Computed values

At the HSE level, monoclinic InB₄P₃Sb₂ in Cm (remark: doubtful) shows a calculated Eg of 0.40 eV.